Compound; lab value; Functional; Remark; Result
P6_3mc CdS(11-20) contacted by Fm-3m Ni(110); Ni on CdS: Schottky barrier for electrons = 0.45 eV (300 K, n-type); r2SCAN+rVV10 with HSE06 band edges; this method failed a lab check: a barrier's change between two metals on one substrate; "Schottky barrier Φ_n -0.01 eV; Schottky barrier Φ_p 2.20 eV"
Rh2Si/Si(111) Schottky contact, with segregated Au; -; r2SCAN with HSE06 band edges; this method failed its lab check; "Schottky barrier Φ_n 0.67 eV; Schottky barrier Φ_p 0.45 eV"
Pnnm CaCl2(010) contacted by R-3m SrSn2As2(0001); -; r2SCAN+rVV10 with HSE06 band edges; this method failed a lab check: a barrier's change between two metals on one substrate; "Schottky barrier Φ_n 2.27 eV; Schottky barrier Φ_p 4.78 eV"
Re(0001) deposited on CaF2(110); -; r2SCAN+rVV10 with HSE06 band edges; -; Schottky barrier Φ_n 3.99 eV
P3_121 GeO2(10-11) contacted by Fm-3m VH2(111); -; r2SCAN+rVV10 with HSE06 band edges; this method failed a lab check: a barrier's change between two metals on one substrate; "Schottky barrier Φ_n 1.52 eV; Schottky barrier Φ_p 3.91 eV"
Ba2Sc2O5/SiGe3 heterojunction; -; r2SCAN with hybrid band edges; "a learned potential made the glass; this method failed its lab check"; "conduction-band offset ΔE_c (barrier for electrons) 2.012 eV; valence-band offset ΔE_v (barrier for holes) 1.912 eV"
Ir(001) deposited on CeO2(110); -; r2SCAN+rVV10 with HSE06 band edges; -; Schottky barrier Φ_n 0.86 eV
single-layer WSSe (Se side down)/Mg(0001); -; r2SCAN+rVV10 with HSE06 band edges; this method failed a lab check: a barrier's change between two contacts, against spectra; "Schottky barrier Φ_n 0.642 eV; Schottky barrier Φ_p 1.288 eV"
HfC/BP(001) Schottky contact; -; r2SCAN with HSE06 band edges; "this method failed a lab check: a barrier's change between two contacts on one III–V crystal; this method failed a lab check: a barrier's change between two nitrides or other such compounds on Si or Ge"; "Schottky barrier Φ_n 0.79 eV; Schottky barrier Φ_p 1.16 eV"
P2_1 Te2O5(001) contacted by R-3m SrSn2As2(0001); -; r2SCAN+rVV10 with HSE06 band edges; this method failed a lab check: a barrier's change between two metals on one substrate; "Schottky barrier Φ_n 0.25 eV; Schottky barrier Φ_p 3.08 eV"
YSi/GaAs(110) Schottky contact; -; r2SCAN with HSE06 band edges; "this method failed a lab check: a barrier's change between two contacts on one III–V crystal; this method failed a lab check: a barrier's change between two nitrides or other such compounds on Si or Ge"; "Schottky barrier Φ_n 0.62 eV; Schottky barrier Φ_p 0.61 eV"
Hf0.6Si0.4O2/GaN heterojunction; -; r2SCAN with hybrid band edges; "a learned potential made the glass; this method failed a lab check: barrier for electrons"; conduction-band offset ΔE_c (barrier for electrons) 2.906 eV
ZrVSi/diamond(110) Schottky contact; -; r2SCAN with HSE06 band edges; this method failed its lab check; "Schottky barrier Φ_n 4.04 eV; Schottky barrier Φ_p 1.25 eV"
Zr6FeAl2/Si(110) Schottky contact; -; r2SCAN with HSE06 band edges; this method failed its lab check; "Schottky barrier Φ_n 0.30 eV; Schottky barrier Φ_p 0.82 eV"
V5Si3/Si(110) Schottky contact, with segregated In; -; r2SCAN with HSE06 band edges; this method failed its lab check; "Schottky barrier Φ_n 0.57 eV; Schottky barrier Φ_p 0.55 eV"
Hf2Pd on Ge(001); -; r2SCAN with HSE06 band edges; this method failed its lab check; "Schottky barrier Φ_n 0.57 eV; Schottky barrier Φ_p 0.09 eV"
Hf2Cu/InP(001) Schottky contact; -; r2SCAN with HSE06 band edges; this method failed its lab check; "Schottky barrier Φ_n 0.42 eV; Schottky barrier Φ_p 0.91 eV"
Fm-3m CaF2(111) contacted by P6_3/mmc Tm(10-11); -; r2SCAN+rVV10 with HSE06 band edges; "this method failed a lab check: a barrier's change between two metals on one substrate; 4f levels left out"; "Schottky barrier Φ_n 1.73 eV; Schottky barrier Φ_p 7.77 eV"
ErPt3/AlN(0001) Schottky contact; -; r2SCAN with HSE06 band edges; "this method failed its lab check; 4f levels left out"; "Schottky barrier Φ_n 3.13 eV; Schottky barrier Φ_p 2.48 eV"
Lu3Si5/β-Ga2O3(001) Schottky contact; -; r2SCAN with HSE06 band edges; this method failed its lab check; "Schottky barrier Φ_n -0.30 eV; Schottky barrier Φ_p 4.49 eV"
Fm-3m Pt(110) on P31c Ge3N4(10-10); -; r2SCAN+rVV10 with HSE06 band edges; this method failed a lab check: a barrier's change between two metals on one substrate; "Schottky barrier Φ_n 2.03 eV; Schottky barrier Φ_p 1.80 eV"
ScB2/AlN(0001) Schottky contact; -; r2SCAN with HSE06 band edges; this method failed its lab check; "Schottky barrier Φ_n 3.43 eV; Schottky barrier Φ_p 2.18 eV"
Pt3Ga/GaN(10-10) Schottky contact; -; r2SCAN with HSE06 band edges; this method failed its lab check; "Schottky barrier Φ_n 1.25 eV; Schottky barrier Φ_p 1.90 eV"
Rh(001) deposited on anatase-structured TiO2(101); Rh on TiO2 (rutile): Schottky barrier for electrons = 0.6 eV (n-type, in air); r2SCAN+rVV10 with HSE06 band edges; -; Schottky barrier Φ_n 0.45 eV
monolayer MoTe2 on W(100); -; r2SCAN+rVV10 with HSE06 band edges; "the sheet didn't stay whole; this method failed a lab check: a barrier's change between two contacts, against spectra"; "Schottky barrier Φ_n 0.708 eV; Schottky barrier Φ_p 0.668 eV"
F-43m ZnTe(110) contacted by P6_3/mmc Ti3Al(10-10); -; r2SCAN+rVV10 with HSE06 band edges; this method failed a lab check: a barrier's change between two metals on one substrate; "Schottky barrier Φ_n 0.82 eV; Schottky barrier Φ_p 1.21 eV"
F-43m CdSe(110) contacted by Pnma TiSi(001); -; r2SCAN+rVV10 with HSE06 band edges; this method failed a lab check: a barrier's change between two metals on one substrate; "Schottky barrier Φ_n -0.21 eV; Schottky barrier Φ_p 1.60 eV"
TiGe2/Ge(111) Schottky contact; -; r2SCAN with HSE06 band edges; -; "Schottky barrier Φ_n 0.60 eV; Schottky barrier Φ_p 0.05 eV"
ZrZn2 on AlN(000-1); -; r2SCAN with HSE06 band edges; this method failed its lab check; "Schottky barrier Φ_n 3.00 eV; Schottky barrier Φ_p 2.61 eV"
ScZn/AlGaN2(10-10) Schottky contact; -; r2SCAN with HSE06 band edges; this method failed its lab check; "Schottky barrier Φ_n 1.38 eV; Schottky barrier Φ_p 2.80 eV"
P-3m1 SrMg2N2(0001) contacted by Pm-3m TiRe(110); -; r2SCAN+rVV10 with HSE06 band edges; this method failed a lab check: a barrier's change between two metals on one substrate; "Schottky barrier Φ_n 0.97 eV; Schottky barrier Φ_p 1.98 eV"
Hf2Ni on 4H-SiC(0001); -; r2SCAN with HSE06 band edges; this method failed its lab check; "Schottky barrier Φ_n 1.10 eV; Schottky barrier Φ_p 2.03 eV"